Simulation summary

We ran r2SCAN meta-GGA on an O atom (bonded to 3 In at 2.06 to 2.18 Å) in amorphous In-Ga-Zn oxide (In:Ga:Zn = 4:1:1) (defect-free, quenched sample 1) (remark: such values missed their lab check; a learned potential made the glass) and found that its ¹⁷O NMR quadrupolar coupling parameter C_Q is 5.74 MHz and its asymmetry ηQ of the quadrupole coupling tensor is 0.50.
We ran HSE06 on r2SCAN geometries on an O atom (neighbours Zn at 1.97 Å (which has 4 O), In at 2.11 Å (4 O), In at 2.17 Å (6 O); 2.33 Å from the defect) at an O vacancy (charge +2; the missing O was bonded to 3 In and 1 Zn; nearest metals In at 2.1 Å, In at 2.2 Å, Zn at 2.3 Å, In at 2.7 Å and Zn at 3.2 Å) in amorphous ternary oxide containing indium and zinc in a mole ratio of 2 to 1 (remark: such values missed their lab check; a learned potential made the glass; includes a lasting rearrangement of the glass) and found that its ¹⁷O NMR quadrupolar coupling parameter C_Q is 5.16 MHz and its asymmetry ηQ of the quadrupole coupling tensor is 0.38.
When an O atom (bonded to 3 In; to 4 In without the defect; 2.53 Å from the defect) at interstitial H (charge -1; as a hydroxyl; nearest metals Ga at 2.5 Å, Ga at 2.6 Å, In at 2.7 Å, In at 2.7 Å and In at 2.8 Å) in amorphous In-Ga-Zn oxide (In:Ga:Zn = 2:1:1) is calculated with HSE06 on r2SCAN geometries (remark: such values missed their lab check; a learned potential made the glass; metals trap two of the electrons, and in HSE06 such forms are almost never as stable as charge +1; includes a lasting rearrangement of the glass; the sign means little, as η is near 1), the ¹⁷O NMR quadrupolar coupling parameter C_Q is 4.54 MHz.
When an O atom (bonded to 1 In, 1 Ga and 1 Zn at 1.88 to 2.09 Å) in low-density a-InGaZnO4 (ρ = 4.75 g/cm³) (quenched, defect-free, sample ID 1) is calculated with LAK on r2SCAN geometries (remark: such values missed their lab check; a learned potential made the glass), the ¹⁷O NMR quadrupolar coupling parameter C_Q is 4.32 MHz.
When an O atom (bonded to 1 In and 2 Ga at 1.92 to 2.11 Å) in amorphous ternary oxide containing indium and gallium in a mole ratio of 3 to 1 (quenched, defect-free, sample ID 1) is calculated with HSE06 on r2SCAN geometries (remark: such values missed their lab check; a learned potential made the glass), the ¹⁷O NMR quadrupolar coupling parameter C_Q is 4.14 MHz.
We ran LAK on r2SCAN geometries on an O atom (bonded to 1 Ga and 2 Zn; to 1 Ga and 3 Zn without the defect; 3.48 Å from the defect) at interstitial H (charge -1; as a hydroxyl; nearest metals Ga at 2.3 Å, Zn at 2.3 Å, Zn at 2.4 Å, Zn at 2.6 Å and Zn at 2.7 Å) in amorphous Ga-Zn oxide (Ga:Zn = 1:2) (remark: such values missed their lab check; a learned potential made the glass; metals trap two of the electrons, and in HSE06 such forms are almost never as stable as charge +1; includes a lasting rearrangement of the glass) and found that its ¹⁷O NMR quadrupolar coupling parameter C_Q is 4.66 MHz.
We ran LAK on r2SCAN geometries on an O atom (bonded to 3 Ga; to 3 Ga and 1 Zn without the defect; 3.66 Å from the defect) at an O vacancy (charge +2; the missing O was bonded to 3 Ga; nearest metals Ga at 1.7 Å, Ga at 1.9 Å, Zn at 3.1 Å, Zn at 3.3 Å and Ga at 3.4 Å) in In-Ga-Zn oxide (amorphous, 1:3:2 metal atomic ratio) (remark: such values missed their lab check; a learned potential made the glass; includes a lasting rearrangement of the glass) and found that its ¹⁷O NMR quadrupolar coupling parameter C_Q is 3.65 MHz.
When an O atom (bonded to 1 In and 2 Ga; to 3 Ga without the defect; 1.90 Å from the defect) at an O vacancy (charge +2; the missing O was bonded to 2 In and 1 Ga; nearest metals In at 2.1 Å, In at 2.4 Å, Ga at 2.6 Å, Ga at 3.6 Å and In at 3.7 Å) in amorphous ternary oxide containing indium and gallium in a mole ratio of 1 to 1 is calculated with HSE06 on r2SCAN geometries (remark: such values missed their lab check; a learned potential made the glass; includes a lasting rearrangement of the glass), the ¹⁷O NMR quadrupolar coupling parameter C_Q is 6.19 MHz.
We ran r2SCAN meta-GGA on an O atom (bonded to 1 In and 3 Zn at 2.00 to 2.16 Å) in amorphous ternary oxide containing indium and zinc in a mole ratio of 1 to 5 (quenched, defect-free, sample ID 1) (remark: such values missed their lab check; a learned potential made the glass) and found that its ¹⁷O NMR quadrupolar coupling parameter C_Q is 1.98 MHz and its asymmetry ηQ of the quadrupole coupling tensor is 0.60.
We ran HSE06 on r2SCAN geometries on an O atom (bonded to 2 Ga and 2 Zn at 1.92 to 2.13 Å) in In-Ga-Zn oxide (amorphous, 2:2:1 metal atomic ratio) (quenched, defect-free, sample ID 6) (remark: such values missed their lab check; a learned potential made the glass) and found that its ¹⁷O NMR quadrupolar coupling parameter C_Q is -3.46 MHz.
We ran LAK on r2SCAN geometries on an O atom (bonded to 3 In and 1 Zn; 3.20 Å from the defect) at interstitial H (charge -1; as a hydroxyl; nearest metals In at 2.6 Å, In at 2.7 Å, In at 3.0 Å, In at 3.0 Å and In at 3.1 Å) in In-Ga-Zn oxide (amorphous, 3:1:2 metal atomic ratio) (remark: such values missed their lab check; a learned potential made the glass; the structure isn't a minimum in HSE06; it may ionize in a larger cell; metals trap two of the electrons, and in HSE06 such forms are almost never as stable as charge +1; includes a lasting rearrangement of the glass) and found that its ¹⁷O NMR quadrupolar coupling parameter C_Q is 2.21 MHz.
We ran HSE06 on r2SCAN geometries on an O atom (bonded to 3 In; 3.70 Å from the defect) at an O vacancy (charge 0; the missing O was bonded to 3 In; nearest metals In at 1.7 Å, In at 2.0 Å, In at 2.6 Å, In at 3.8 Å and In at 3.8 Å) in amorphous In2O3 (remark: such values missed their lab check; a learned potential made the glass; it may ionize in a larger cell) and found that its ¹⁷O NMR quadrupolar coupling parameter C_Q is 5.29 MHz.
When an O atom (of a hydroxyl; neighbours Ga at 2.02 Å (which has 5 O), Zn at 2.19 Å (5 O), In at 2.34 Å (4 O); H at 0.973 Å; 0.97 Å from the defect) at interstitial H (charge -1; as a hydroxyl; nearest metals Zn at 2.6 Å, Ga at 2.6 Å, In at 2.8 Å, Ga at 2.9 Å and Zn at 3.3 Å) in In-Ga-Zn oxide (amorphous, 3:2:1 metal atomic ratio) is calculated with LAK on r2SCAN geometries (remark: such values missed their lab check; a learned potential made the glass; metals trap two of the electrons, and in HSE06 such forms are almost never as stable as charge +1; includes a lasting rearrangement of the glass), the ¹⁷O NMR quadrupolar coupling parameter C_Q is -6.48 MHz and the asymmetry ηQ of the quadrupole coupling tensor is 0.14.
We ran LAK on r2SCAN geometries on an O atom (bonded to 3 In at 2.04 to 2.10 Å) (the higher in coupling of 2 such) in In-Ga-Zn oxide (amorphous, 10:1:1 metal atomic ratio) (quenched, defect-free, sample ID 4) (remark: such values missed their lab check; a learned potential made the glass) and found that its ¹⁷O NMR quadrupolar coupling parameter C_Q is 6.11 MHz.
When an O atom (bonded to 1 In and 3 Zn; 3.30 Å from the defect) at interstitial H (charge -1; as a hydroxyl; nearest metals Zn at 2.4 Å, Zn at 2.4 Å, In at 2.5 Å, In at 2.6 Å and Zn at 3.4 Å) in amorphous ternary oxide containing indium and zinc in a mole ratio of 1 to 3 is calculated with r2SCAN meta-GGA (remark: such values missed their lab check; a learned potential made the glass; it may ionize in a larger cell; metals trap two of the electrons, and in HSE06 such forms are almost never as stable as charge +1; the sign means little, as η is near 1), the ¹⁷O NMR quadrupolar coupling parameter C_Q is 1.57 MHz and the asymmetry ηQ of the quadrupole coupling tensor is 0.95.
We ran HSE06 on r2SCAN geometries on an O atom (bonded to 4 Zn; 3.32 Å from the defect) at interstitial H (charge -1; as a hydroxyl; nearest metals Ga at 2.3 Å, Zn at 2.4 Å, Zn at 2.5 Å, Zn at 2.5 Å and In at 3.1 Å) in amorphous In-Ga-Zn oxide (In:Ga:Zn = 1:1:2) (remark: such values missed their lab check; a learned potential made the glass; it may ionize in a larger cell; metals trap two of the electrons, and in HSE06 such forms are almost never as stable as charge +1; the sign means little, as η is near 1) and found that its ¹⁷O NMR quadrupolar coupling parameter C_Q is 2.29 MHz.
When an O atom (bonded to 4 In; 3.02 Å from the defect) at an O vacancy (charge +2; the missing O was bonded to 2 In and 1 Zn; nearest metals Zn at 2.2 Å, In at 2.3 Å, In at 2.7 Å, Zn at 3.2 Å and In at 3.3 Å) in In-Ga-Zn oxide (amorphous, 5:1:3 metal atomic ratio) is calculated with LAK on r2SCAN geometries (remark: such values missed their lab check; a learned potential made the glass), the ¹⁷O NMR quadrupolar coupling parameter C_Q is -2.96 MHz.
We ran HSE06 on r2SCAN geometries on an O atom (bonded to 2 Ga; to 3 Ga without the defect; 3.17 Å from the defect) at an O vacancy (charge 0; the missing O was bonded to 3 Ga; nearest metals Ga at 1.3 Å, Ga at 1.7 Å, Ga at 3.0 Å, Ga at 3.2 Å and Ga at 3.3 Å) in glassy Ga2O3 (remark: such values missed their lab check; a learned potential made the glass; includes a lasting rearrangement of the glass) and found that its ¹⁷O NMR quadrupolar coupling parameter C_Q is -4.88 MHz.
When an O atom (bonded to 2 In and 1 Ga; 3.35 Å from the defect) at an O vacancy holding two H (charge 0; as two H on metals; the missing O was bonded to 1 In and 2 Ga; nearest metals Ga at 1.9 Å, In at 2.4 Å, In at 3.1 Å, Ga at 3.3 Å and Ga at 3.4 Å) in amorphous ternary oxide containing indium and gallium in a mole ratio of 1 to 2 is calculated with r2SCAN meta-GGA (remark: such values missed their lab check; a learned potential made the glass; includes a lasting rearrangement of the glass), the ¹⁷O NMR quadrupolar coupling parameter C_Q is 4.55 MHz and the asymmetry ηQ of the quadrupole coupling tensor is 0.63.
We ran HSE06 on r2SCAN geometries on an O atom (neighbours Ga at 1.83 Å (which has 4 O), Ga at 1.85 Å (4 O), Zn at 1.99 Å (5 O); 2.86 Å from the defect) at an O vacancy holding one H (charge +1; as H on metal; the missing O was bonded to 1 In, 2 Ga and 1 Zn; nearest metals Zn at 1.9 Å, In at 2.0 Å, Ga at 2.4 Å, Ga at 2.9 Å and Ga at 3.2 Å) in In-Ga-Zn oxide (amorphous, 1:2:1 metal atomic ratio) (remark: such values missed their lab check; a learned potential made the glass; includes a lasting rearrangement of the glass) and found that its ¹⁷O NMR quadrupolar coupling parameter C_Q is 5.81 MHz and its asymmetry ηQ of the quadrupole coupling tensor is 0.25.
When an O atom (of a hydroxyl; neighbours In at 2.25 Å (which has 6 O), In at 2.25 Å (6 O), In at 2.45 Å (5 O); H at 0.987 Å; 0.99 Å from the defect) at an O vacancy holding two H (charge +2; as one H on metal and a hydroxyl; the missing O was bonded to 3 In; nearest metals In at 2.1 Å, In at 2.1 Å, In at 2.3 Å, In at 3.4 Å and In at 3.6 Å) in amorphous In-Zn oxide (In:Zn = 5:1) is calculated with LAK on r2SCAN geometries (remark: such values missed their lab check; a learned potential made the glass; includes a lasting rearrangement of the glass), the ¹⁷O NMR quadrupolar coupling parameter C_Q is -5.83 MHz and the asymmetry ηQ of the quadrupole coupling tensor is 0.68.
When an O atom (bonded to 2 In and 2 Zn at 2.01 to 2.30 Å) in In-Ga-Zn oxide (amorphous, 2:1:3 metal atomic ratio) (quenched, defect-free, sample ID 1) is calculated with LAK on r2SCAN geometries (remark: such values missed their lab check; a learned potential made the glass), the ¹⁷O NMR quadrupolar coupling parameter C_Q is -1.83 MHz.
When an O atom (bonded to 1 In and 3 Zn; 3.38 Å from the defect) at an O vacancy (charge 0; the missing O was bonded to 1 In, 1 Ga and 2 Zn; nearest metals Ga at 1.7 Å, In at 1.8 Å, Zn at 1.9 Å, Zn at 2.8 Å and Zn at 2.9 Å) in In-Ga-Zn oxide (amorphous, 5:1:6 metal atomic ratio) is calculated with r2SCAN meta-GGA (remark: such values missed their lab check; a learned potential made the glass), the ¹⁷O NMR quadrupolar coupling parameter C_Q is 2.65 MHz and the asymmetry ηQ of the quadrupole coupling tensor is 0.69.
When an O atom (bonded to 2 In and 2 Ga at 1.86 to 2.31 Å) in In-Ga-Zn oxide (amorphous, 3:1:1 metal atomic ratio) (quenched, defect-free, sample ID 4) is calculated with r2SCAN meta-GGA (remark: such values missed their lab check; a learned potential made the glass), the ¹⁷O NMR quadrupolar coupling parameter C_Q is -2.40 MHz and the asymmetry ηQ of the quadrupole coupling tensor is 0.87.
When an O atom (bonded to 3 In and 1 Zn; 2.43 Å from the defect) at an O vacancy holding two H (charge +2; as one H on metal and a hydroxyl; the missing O was bonded to 4 In; nearest metals In at 2.0 Å, In at 2.1 Å, In at 2.4 Å, In at 2.6 Å and In at 3.5 Å) in amorphous In-Zn oxide (In:Zn = 1:1) is calculated with r2SCAN meta-GGA (remark: such values missed their lab check; a learned potential made the glass), the ¹⁷O NMR quadrupolar coupling parameter C_Q is 1.62 MHz and the asymmetry ηQ of the quadrupole coupling tensor is 0.69.
We ran HSE06 on r2SCAN geometries on an O atom (bonded to 1 In and 2 Ga at 1.86 to 2.05 Å) in amorphous ternary oxide containing indium and gallium in a mole ratio of 2 to 1 (quenched, defect-free, sample ID 2) (remark: such values missed their lab check; a learned potential made the glass) and found that its ¹⁷O NMR quadrupolar coupling parameter C_Q is 5.79 MHz.